Calculated properties

We ran DFT-PBEsol on h-BN-like ZnS with 41.7% Mg substitution on the cation sublattice, layers constrained to be planar (relaxed lattice parameters and positions (zero stress), one Zn28Mg20S48 SQS, no configurational averaging) (remark: not checked against measurements) and found that its energy relative to the wurtzite phase is 208.5 meV per formula unit.
We ran HSE06 on r2SCAN geometries on an O atom (bonded to 1 In, 2 Ga and 1 Zn; to 1 In, 1 Ga and 1 Zn without the defect; 3.44 Å from the defect) at an O vacancy holding one H (charge -1; as H on metal; the missing O was bonded to 2 Ga; nearest metals Ga at 1.9 Å, Ga at 2.3 Å, Zn at 2.6 Å, Ga at 2.9 Å and Zn at 3.0 Å) in a-In–Ga–Zn–O with cation ratio In:Ga:Zn = 1:4:1 (remark: such values missed their lab check; a learned potential made the glass; metals trap two of the electrons, and in HSE06 such forms are almost never as stable as charge +1) and found that its quadrupole coupling C_Q of ¹⁷O is -1.90 MHz.
When wurtzite GaN with 12.5% Sr and 12.5% Hf on the cation sublattice (no applied stress, one quasirandom Ga36Sr6Hf6N48 supercell, single-domain homogeneous reversal by way of the h-BN-type structure) is calculated with r2SCAN+rVV10, the mean travel of the anions relative to the cations is 1.249 Å and the effective charge of an anion over its travel is -3.02 e.
We ran DFT (r2SCAN) on a near-interfacial V_O center in the Al2O3 (amorphous)/β-Ga2O3(-201) stack (1.0 angstroms inside the Al2O3 (amorphous) from interface 2) (remark: one site in one model; one charge is only metastable; a lower structure may be missing; the same calculation in HSE06 missed its lab check) and found that its transition level above valence band of β-Ga2O3 (+2/+1) is 4.06 eV and its transition level above valence band of β-Ga2O3 (+2/0) is 3.65 eV.
We ran r2SCAN+rVV10 on a surface Cu atom (bonded to H and 8 Cu; level with the adsorbate-free surface's top heavy atom; one of 3 alike) beside reacted HCl (split into Cl (on Cu) and H (on Cu)) on pristine copper (100) substrate (adsorbed at an areal density of 0.99/nm²) (remark: other products may be lower) and found that its bond length Cu-H is 1.90 Å, its shortest bond length Cu-Cu is 2.47 Å and its longest bond length Cu-Cu is 2.54 Å.
We ran DFT (r2SCAN) on ZrN (Fm-3m) (under a constant hydrostatic pressure of 8 GPa, in tension along [111], other stresses relaxed, stress and strain counted from the hydrostatic state) and found that its volume change (at 15% tensile strain) is 7.1 %, its volume change (at 17.5% tensile strain) is 8.7 % and its volume change (at 20% tensile strain) is 10.3 %.
We ran optB88-vdW//rev-vdW-DF2 on the reaction HfCpNCl* → HfCpN* + Cl* on Hf/N-terminated HfN(100) (remark: this method puts whole depositions too far uphill) and found that its reaction energy (each species adsorbed separately) is 0.31 eV.
We ran DFT (r2SCAN) on an O atom (bonded to 1 Ga and 2 Zn; 2.50 Å from the defect) at interstitial H (charge +1; as a hydroxyl; nearest metals Ga at 2.4 Å, Zn at 2.6 Å, Ga at 3.2 Å, Zn at 3.4 Å and Zn at 3.6 Å) in amorphous Ga-Zn-O with Ga:Zn = 1:1 (remark: such values missed their lab check; a learned potential made the glass; includes a lasting rearrangement of the glass) and found that its quadrupole coupling C_Q of ¹⁷O is 3.97 MHz and its field-gradient asymmetry η is 0.57.
We ran DFT (r2SCAN) on O_{N} in sinoite (Si2N2O) (M_tot = 0 μ_B at q = -1, M_tot = 1 μ_B at q = -2, metastable state at q = -1) (remark: one charge is never the lowest (negative U); from an extrapolated curve; such barriers missed their lab check, and real ones can be far lower) and found that its Marcus capture barrier (electron capture at charge -1) is 0.29 eV and its Marcus capture barrier (hole capture at charge -2) is 1.46 eV.
When a surface Hf atom (bonded to 6 O; 1.7 Å below the adsorbate-free surface's top heavy atom) beside intact adsorbed O3 on aminated m-HfO2(001) with 3.8 bridging NH2/nm² and 3.8 bridging OH/nm² (adsorbed at an areal density of 0.95/nm²) is calculated with PBEsol ΔSCF on r2SCAN+rVV10 geometries (remark: its lab check passed, but had no case like this; the surface is metastable, as it has a lower form; at best metastable, as a reacted form is lower; a bond of the surface opens; less sure for a transition metal in a compound), the core-level Hf 4f7/2 binding-energy shift (relative to the substrate's own line) is 0.01 eV.
When an ordered monolayer of the sulfonic acid C4H10O3S (R-SO3H → RSO3* + H*, R = butyl, H* on a surface anion) on bare GaN(10-10) (2.43 molecules per nm², 2 per cell) is calculated with BEEF-vdW on rev-vdW-DF2 geometries (remark: this kind of calculation missed its lab check; such changes were mostly too negative), the change in work function on coating (the step in the vacuum level, with no band bending) is -0.17 eV.
We ran binary-encounter-Bethe (BEB) theory on G0W0 levels//ωB97X-D3(BJ) on gaseous AlH3(CO) (name: carbonyltrihydridoaluminium) (remark: this method missed its lab check) and found that its peak total electron-impact ionization cross section is 7.24 Å².
We ran PBEsol on HSE06 geometries on S on N's site next to Ti on Al's site in wurtzite AlN (P63mc) (charge +1, spin 1/2, about Cs symmetry, nucleus: Al with 4 N at 1.85 to 1.94 Å, 2.72 Å from the atom with the most spin) and found that its net spin on the atom (in its Voronoi cell) is 0.009 electrons.
When the gas-phase abstraction Ru(PhEt)(chd) + F → Ru(cyclo[C(CHCH3)CHCHCHCHCH])(chd) + HF (PhEt: ethylbenzene, chd: 1,3-cyclohexadiene) is calculated with ωB97X-D3(BJ), the Hirshfeld charge on the Ru in the first product is 0.33 e, the F-H distance (new bond in the second product) is 0.93 Å, the F-H Mayer bond order (new bond in the second product) is 0.97 and the Hirshfeld charge on the F in the second product is -0.22 e.
When the gas-phase dissociative ionization e⁻ + Y(NMe2)3 → Y(NMe2)2 + NMe2⁺ (rearranged) + 2 e⁻ is calculated with r2SCAN-D4//ωB97X-D3(BJ) (remark: not checked against measurements), the thermochemical threshold energy at 0 K is 9.26 eV.
We ran rev-vdW-DF2 on CH3 on Si-terminated tetragonal MoSi2(112) in the presence of preadsorbed fluorine (16.9 × 10¹⁴ atoms/cm²) (lateral cell area: 1.24 nm²) (remark: the surface itself rearranges; the layer rearranges into a higher form than its reference, and a lower one may exist; the layer has a lower arrangement that the search missed; may include a further rebuilding of the surface) and found that its net Bader charge on the adsorbate is -0.52 e, its work function change on adsorption is -0.24 eV and its highest harmonic wavenumber of the adsorbate is 3077 cm-1.
When the Co-substituted Σ5 (210)[001] STGB (Al site) of CsCl-type NiAl (solute coverage 2.73 atoms/nm²) is calculated with PBEsol + Landauer transport (remark: the same calculation in r2SCAN missed its lab check on pure metals' clean boundaries; what a magnetic solute adds depends strongly on the functional; the functionals differ on the solute's moment; may not be converged), the specific resistance added to the clean boundary's is 0.255 fΩ m², the specific resistance is 1.04 fΩ m², the mean electron reflection probability is 51.5 % and the Landauer conductance per area is 0.4961 ×10¹⁵ S/m².
When one Zr atom on substrate-free monolayer 1H-MoSe2 with an isolated O_Se point defect in the top Se sublayer is calculated with RPBE on r2SCAN+rVV10 geometries (remark: the same calculation in r2SCAN+rVV10 missed its lab check; the top is a crossing of two electronic states; the highest hop lies on one face, not in the crossing), the energy relative to the free atom (at the transition state for passing through) is -1.80 eV and the energy relative to an adatom on the pristine sheet (at the transition state for passing through) is 0.08 eV.
When WCl5 adsorbed on a free monolayer of WS2 (coverage 0.72 per nm², intact) is calculated with ωB97M-V//r2SCAN+rVV10 (remark: not checked against measurements), the adsorption energy (negative if bound) is -0.56 eV.
When the reaction Co(acac)3* → Co(CH3C(O)CHC(CH2)O)(acac)2* + H* on Co/Si-terminated CoSi(100) precovered with 10.2 H per nm² (1.56 nm² cell, acac: acetylacetonate) is calculated with r2SCAN+rVV10//rev-vdW-DF2 (remark: the same calculation in rev-vdW-DF2 missed its lab check on clean surfaces' barriers; the slab's lower magnetic state isn't used; it binds differently on the clean surface), the energy of the transition state less that on the clean surface, both relative to the gas is 1.98 eV.
We ran optB88-vdW//rev-vdW-DF2 on the reaction H2O* → OH* + H* on Mo(321) precovered with 3.6 N(CH3)2 per nm² (1.11 nm² cell) (remark: the same calculation in rev-vdW-DF2 missed its lab check on clean surfaces' barriers) and found that its activation barrier from the adsorbed reactant is 0.32 eV, its reverse activation barrier from the separately adsorbed products is 2.15 eV and its energy of the transition state less that on the clean surface, both relative to the gas is 0.25 eV.
We ran HSE06 on r2SCAN geometries on Fe_Al at the Sb core of the 30° Shockley partial dislocation in AlSb (F-43m, no. 216) (Burgers vector 1/6⟨112⟩, line along ⟨110⟩, glide plane (111), core structure: glide set, with its core atoms paired along the line, one defect per 17.5 Å of line) (remark: the same calculation in r2SCAN missed its lab check in Si) and found that its binding energy to the dislocation (positive if they attract, charge 0) is 0.42 eV.
When an interstitial La atom in normal-density a-SiO2 generated by bond switching (charge +3, Fermi level at the gap centre, ⟨lowest-energy site⟩ averaged over the simulation cells) is calculated with DFT (r2SCAN) (remark: not checked against measurements; the glass is a bond-switching model), the solution energy (against bulk La) is 0.26 eV and the solution energy (against a free La atom) is -3.67 eV.
When the reaction CO2* → CO* + O* on Sc/Si-terminated ScSi(010) (axes c < a < b) is calculated with r2SCAN+rVV10//rev-vdW-DF2 (remark: the same calculation in rev-vdW-DF2 missed its lab check; the saddle has no imaginary mode on a rigid slab), the activation barrier from the adsorbed reactant is 0.91 eV and the energy of the transition state relative to the gas-phase reactant is -1.52 eV.